Simulation summary

non-crystalline In-Zn oxide of metal composition In:Zn = 2:1, In atom (bonded to 6 O; 3.72 Å from the defect) at interstitial H (charge +1; as a hydroxyl; nearest metals In at 2.6 Å, In at 2.6 Å, In at 2.9 Å, In at 3.4 Å and In at 3.5 Å) by r2SCAN (remark: not checked against measurements; a learned potential made the glass; without the cell's charged background, about 0.2 eV higher per unit of positive charge; with the core hole its sign may differ) → initial-state In 1s binding-energy shift (relative to its element's mean in the defect-free film) 0.15 eV, initial-state In 1s binding-energy shift (relative to the same atom without the defect) -0.03 eV
non-crystalline In2O3, In atom (bonded to 5 O; 2.90 Å from the defect) at interstitial H (charge -1; as H on metal; nearest metals In at 1.9 Å, In at 2.0 Å, In at 2.9 Å, In at 3.3 Å and In at 3.4 Å) by r2SCAN (remark: not checked against measurements; a learned potential made the glass; the structure isn't a minimum in HSE06; usually not the lowest form at this charge; without the cell's charged background, about 0.2 eV higher per unit of positive charge; with the core hole its sign may differ) → initial-state In 1s binding-energy shift (relative to its element's mean in the defect-free film) 0.24 eV, initial-state In 1s binding-energy shift (relative to the same atom without the defect) -0.02 eV
amorphous In-Ga oxide (In:Ga = 2:1), In atom (bonded to 5 O; 2.62 Å from the defect) at interstitial H (charge +1; as a hydroxyl; nearest metals In at 2.6 Å, Ga at 2.6 Å, In at 2.7 Å, In at 2.8 Å and In at 3.5 Å) by r2SCAN (remark: not checked against measurements; a learned potential made the glass; without the cell's charged background, about 0.2 eV higher per unit of positive charge; with the core hole its sign may differ) → initial-state In 1s binding-energy shift (relative to its element's mean in the defect-free film) 0.30 eV, initial-state In 1s binding-energy shift (relative to the same atom without the defect) 0.26 eV
non-crystalline In-Zn oxide of metal composition In:Zn = 1:5, In atom (bonded to 5 O; 3.62 Å from the defect) at an O vacancy holding two H (charge 0; as two H on metals; the missing O was bonded to 4 Zn; nearest metals Zn at 1.9 Å, Zn at 1.9 Å, Zn at 2.3 Å, Zn at 2.4 Å and Zn at 3.1 Å) by r2SCAN (remark: not checked against measurements; a learned potential made the glass; with the core hole its sign may differ) → initial-state In 1s binding-energy shift (relative to its element's mean in the defect-free film) -0.11 eV, initial-state In 1s binding-energy shift (relative to the same atom without the defect) -0.17 eV
amorphous 2:1:3 indium-gallium-zinc oxide, In atom (neighbours O at 2.09, 2.13, 2.22, 2.26 and 2.33 Å; H at 1.92 Å; nearest metal Zn at 2.92 Å; 1.92 Å from the defect) at interstitial H (charge -1; as H on metal; nearest metals In at 1.9 Å, In at 2.0 Å, In at 3.0 Å, Zn at 3.5 Å and Zn at 3.6 Å) by r2SCAN (remark: not checked against measurements; a learned potential made the glass; usually not the lowest form at this charge; includes a lasting rearrangement of the glass; without the cell's charged background, about 0.2 eV higher per unit of positive charge; with the core hole its sign may differ) → initial-state In 1s binding-energy shift (relative to its element's mean in the defect-free film) -0.01 eV, initial-state In 1s binding-energy shift (relative to the same atom without the defect) 0.07 eV
non-crystalline In-Zn oxide of metal composition In:Zn = 5:1, In atom (bonded to 5 O; 3.64 Å from the defect) at an O vacancy holding one H (charge -1; as H on metal; the missing O was bonded to 3 In; nearest metals In at 1.8 Å, In at 2.1 Å, In at 2.4 Å, In at 3.4 Å and In at 3.6 Å) by r2SCAN (remark: not checked against measurements; a learned potential made the glass; it may ionize in a larger cell; metals trap two of the electrons, and in HSE06 such forms are almost never as stable as charge +1; without the cell's charged background, about 0.2 eV higher per unit of positive charge; with the core hole its sign may differ) → initial-state In 1s binding-energy shift (relative to its element's mean in the defect-free film) 0.32 eV, initial-state In 1s binding-energy shift (relative to the same atom without the defect) 0.10 eV
amorphous In-Ga-Zn oxide (In:Ga:Zn = 10:1:1), In atom (bonded to 5 O; 2.88 Å from the defect) at an O vacancy (charge +2; the missing O was bonded to 2 In and 1 Zn; nearest metals Zn at 2.2 Å, In at 2.3 Å, In at 2.9 Å, Ga at 3.0 Å and In at 3.6 Å) by r2SCAN (remark: not checked against measurements; a learned potential made the glass; without the cell's charged background, about 0.2 eV higher per unit of positive charge; with the core hole its sign may differ) → initial-state In 1s binding-energy shift (relative to its element's mean in the defect-free film) 0.73 eV, initial-state In 1s binding-energy shift (relative to the same atom without the defect) 0.35 eV
amorphous 3:1:1 indium-gallium-zinc oxide, In atom (bonded to 5 O; to 6 O without the defect; 3.31 Å from the defect) at an O vacancy holding two H (charge +2; as one H on metal and a hydroxyl; the missing O was bonded to 4 In; nearest metals In at 2.1 Å, In at 2.5 Å, In at 2.6 Å, In at 3.1 Å and In at 3.7 Å) by r2SCAN (remark: not checked against measurements; a learned potential made the glass; without the cell's charged background, about 0.2 eV higher per unit of positive charge; with the core hole its sign may differ) → initial-state In 1s binding-energy shift (relative to its element's mean in the defect-free film) 0.00 eV, initial-state In 1s binding-energy shift (relative to the same atom without the defect) 0.03 eV
amorphous 5:1:3 indium-gallium-zinc oxide, In atom (neighbours O at 2.02, 2.07, 2.26 and 2.27 Å; H at 1.79 Å; nearest metal Zn at 3.31 Å; 1.79 Å from the defect) at an O vacancy holding two H (charge +2; as one H on metal and a hydroxyl; the missing O was bonded to 2 In, 1 Ga and 1 Zn; nearest metals In at 2.2 Å, Zn at 2.2 Å, In at 2.3 Å, Ga at 2.3 Å and In at 3.4 Å) by r2SCAN (remark: not checked against measurements; a learned potential made the glass; without the cell's charged background, about 0.2 eV higher per unit of positive charge; with the core hole its sign may differ) → initial-state In 1s binding-energy shift (relative to its element's mean in the defect-free film) 0.26 eV, initial-state In 1s binding-energy shift (relative to the same atom without the defect) 0.51 eV
non-crystalline In-Ga oxide of metal composition In:Ga = 3:1, In atom (neighbours O at 2.10, 2.17, 2.17, 2.23 and 2.23 Å; H at 1.92 Å; nearest metal In at 3.15 Å; 1.92 Å from the defect) at an O vacancy holding one H (charge +1; as H on metal; the missing O was bonded to 3 In and 1 Ga; nearest metals In at 2.1 Å, Ga at 2.2 Å, In at 2.2 Å, In at 2.5 Å and In at 3.4 Å) by r2SCAN (remark: not checked against measurements; a learned potential made the glass; without the cell's charged background, about 0.2 eV higher per unit of positive charge; with the core hole its sign may differ) → initial-state In 1s binding-energy shift (relative to its element's mean in the defect-free film) 0.04 eV, initial-state In 1s binding-energy shift (relative to the same atom without the defect) 0.33 eV
amorphous InGaZnO4, In atom (bonded to 5 O; 3.90 Å from the defect) at an O vacancy holding two H (charge 0; as one H on metal and a hydroxyl; the missing O was bonded to 3 In; nearest metals In at 2.0 Å, In at 2.2 Å, In at 2.3 Å, Zn at 3.0 Å and In at 3.2 Å) by r2SCAN (remark: not checked against measurements; a learned potential made the glass; includes a lasting rearrangement of the glass; with the core hole its sign may differ) → initial-state In 1s binding-energy shift (relative to its element's mean in the defect-free film) 0.68 eV, initial-state In 1s binding-energy shift (relative to the same atom without the defect) 0.18 eV
non-crystalline In-Ga oxide of metal composition In:Ga = 1:1, In atom (neighbours O at 2.05, 2.06, 2.08, 2.21 and 2.35 Å; nearest metal In at 3.01 Å; 2.61 Å from the defect) at interstitial H (charge +1; as a hydroxyl; nearest metals In at 2.6 Å, In at 2.6 Å, In at 3.0 Å, In at 3.4 Å and In at 3.4 Å) by r2SCAN (remark: not checked against measurements; a learned potential made the glass; without the cell's charged background, about 0.2 eV higher per unit of positive charge; with the core hole its sign may differ) → initial-state In 1s binding-energy shift (relative to its element's mean in the defect-free film) 0.03 eV, initial-state In 1s binding-energy shift (relative to the same atom without the defect) 0.36 eV
amorphous 1:3:6 indium-gallium-zinc oxide, In atom (with a share of the trapped electrons; neighbours O at 2.06, 2.13 and 2.15 Å; nearest metal In at 2.84 Å; 3.14 Å from the defect) at interstitial H (charge -1; as a hydroxyl; nearest metals Zn at 2.5 Å, Zn at 2.6 Å, In at 2.7 Å, In at 2.8 Å and In at 3.1 Å) by r2SCAN (remark: not checked against measurements; a learned potential made the glass; metals trap two of the electrons, and in HSE06 such forms are almost never as stable as charge +1; without the cell's charged background, about 0.2 eV higher per unit of positive charge; with the core hole its sign may differ) → initial-state In 1s binding-energy shift (relative to its element's mean in the defect-free film) 0.31 eV, initial-state In 1s binding-energy shift (relative to the same atom without the defect) 0.58 eV
amorphous 1:2:1 indium-gallium-zinc oxide, In atom (bonded to 4 O and 1 H; to 5 O without the defect; 1.80 Å from the defect) at an O vacancy holding two H (charge 0; as two H on metals; the missing O was bonded to 1 In, 1 Ga and 1 Zn; nearest metals Zn at 1.8 Å, Ga at 2.1 Å, In at 2.6 Å, Ga at 3.1 Å and Ga at 3.2 Å) by r2SCAN (remark: not checked against measurements; a learned potential made the glass; with the core hole its sign may differ) → initial-state In 1s binding-energy shift (relative to its element's mean in the defect-free film) 0.34 eV, initial-state In 1s binding-energy shift (relative to the same atom without the defect) -0.32 eV
non-crystalline In-Ga oxide of metal composition In:Ga = 1:2, In atom (bonded to 6 O; 3.28 Å from the defect) at an O vacancy holding two H (charge +2; as one H on metal and a hydroxyl; the missing O was bonded to 3 Ga; nearest metals Ga at 2.0 Å, Ga at 2.1 Å, Ga at 2.3 Å, Ga at 2.8 Å and Ga at 3.1 Å) by r2SCAN (remark: not checked against measurements; a learned potential made the glass; without the cell's charged background, about 0.2 eV higher per unit of positive charge; with the core hole its sign may differ) → initial-state In 1s binding-energy shift (relative to its element's mean in the defect-free film) -0.35 eV, initial-state In 1s binding-energy shift (relative to the same atom without the defect) 0.24 eV
non-crystalline In-Zn oxide of metal composition In:Zn = 1:3, In atom (with a share of the trapped electrons; neighbours O at 2.12, 2.18, 2.28 and 2.30 Å; nearest metal Zn at 2.86 Å; 1.71 Å from the defect) at an O vacancy with one H 2.4 Å away (charge -1; as H on metal; the missing O was bonded to 1 In and 3 Zn; the metals nearest to the vacant site are In at 1.7 Å, Zn at 1.8 Å, Zn at 2.0 Å, Zn at 2.3 Å and In at 3.3 Å) by r2SCAN (remark: not checked against measurements; a learned potential made the glass; it may ionize in a larger cell; metals trap two of the electrons, and in HSE06 such forms are almost never as stable as charge +1; without the cell's charged background, about 0.2 eV higher per unit of positive charge; with the core hole its sign may differ) → initial-state In 1s binding-energy shift (relative to its element's mean in the defect-free film) -0.23 eV, initial-state In 1s binding-energy shift (relative to the same atom without the defect) 0.31 eV
amorphous In-Ga-Zn oxide (In:Ga:Zn = 2:3:1), In atom (bonded to 7 O; to 6 O without the defect; 3.23 Å from the defect) at interstitial H (charge -1; as a hydroxyl; nearest metals Ga at 2.5 Å, In at 2.6 Å, In at 2.7 Å, In at 3.0 Å and In at 3.2 Å) by r2SCAN (remark: not checked against measurements; a learned potential made the glass; it may ionize in a larger cell; metals trap two of the electrons, and in HSE06 such forms are almost never as stable as charge +1; without the cell's charged background, about 0.2 eV higher per unit of positive charge; with the core hole its sign may differ) → initial-state In 1s binding-energy shift (relative to its element's mean in the defect-free film) 0.33 eV, initial-state In 1s binding-energy shift (relative to the same atom without the defect) 0.10 eV
amorphous 3:2:1 indium-gallium-zinc oxide, In atom (bonded to 4 O and 1 H; to 5 O without the defect; 2.07 Å from the defect) at an O vacancy holding two H (charge 0; as two H on metals; the missing O was bonded to 1 In, 1 Ga and 1 Zn; nearest metals Ga at 1.8 Å, Zn at 1.9 Å, In at 2.2 Å, Ga at 3.2 Å and Ga at 3.5 Å) by r2SCAN (remark: not checked against measurements; a learned potential made the glass; with the core hole its sign may differ) → initial-state In 1s binding-energy shift (relative to its element's mean in the defect-free film) 0.23 eV, initial-state In 1s binding-energy shift (relative to the same atom without the defect) 0.39 eV
amorphous 2:1:2 indium-gallium-zinc oxide, In atom (bonded to 6 O; 3.74 Å from the defect) at an O vacancy holding one H (charge +1; as H on metal; the missing O was bonded to 2 Ga and 1 Zn; nearest metals Ga at 1.7 Å, Zn at 2.1 Å, Ga at 2.8 Å, Zn at 2.9 Å and In at 3.4 Å) by r2SCAN (remark: not checked against measurements; a learned potential made the glass; includes a lasting rearrangement of the glass; without the cell's charged background, about 0.2 eV higher per unit of positive charge; with the core hole its sign may differ) → initial-state In 1s binding-energy shift (relative to its element's mean in the defect-free film) -0.09 eV, initial-state In 1s binding-energy shift (relative to the same atom without the defect) 0.56 eV
amorphous In-Zn oxide (In:Zn = 1:2), In atom (bonded to 6 O; 3.97 Å from the defect) at an O vacancy holding one H (charge +1; as H on metal; the missing O was bonded to 1 In and 3 Zn; nearest metals Zn at 1.9 Å, Zn at 2.0 Å, In at 2.3 Å, Zn at 2.6 Å and Zn at 3.4 Å) by r2SCAN (remark: not checked against measurements; a learned potential made the glass; without the cell's charged background, about 0.2 eV higher per unit of positive charge; with the core hole its sign may differ) → initial-state In 1s binding-energy shift (relative to its element's mean in the defect-free film) -0.05 eV, initial-state In 1s binding-energy shift (relative to the same atom without the defect) 0.05 eV
amorphous 5:1:6 indium-gallium-zinc oxide, In atom (bonded to 6 O; 3.90 Å from the defect) at an O vacancy holding one H (charge +1; as H on metal; the missing O was bonded to 1 In and 2 Zn; nearest metals Zn at 1.9 Å, Zn at 2.0 Å, In at 2.3 Å, Zn at 2.8 Å and Zn at 3.1 Å) by r2SCAN (remark: not checked against measurements; a learned potential made the glass; includes a lasting rearrangement of the glass; without the cell's charged background, about 0.2 eV higher per unit of positive charge; with the core hole its sign may differ) → initial-state In 1s binding-energy shift (relative to its element's mean in the defect-free film) -0.53 eV, initial-state In 1s binding-energy shift (relative to the same atom without the defect) -0.14 eV
amorphous 1:3:2 indium-gallium-zinc oxide, In atom (bonded to 5 O; to 6 O without the defect; 2.25 Å from the defect) at an O vacancy (charge +2; the missing O was bonded to 1 In and 2 Ga; nearest metals In at 2.2 Å, Ga at 2.4 Å, Ga at 2.8 Å, Ga at 2.9 Å and Zn at 3.0 Å) by r2SCAN (remark: not checked against measurements; a learned potential made the glass; without the cell's charged background, about 0.2 eV higher per unit of positive charge; with the core hole its sign may differ) → initial-state In 1s binding-energy shift (relative to its element's mean in the defect-free film) 0.34 eV, initial-state In 1s binding-energy shift (relative to the same atom without the defect) 0.30 eV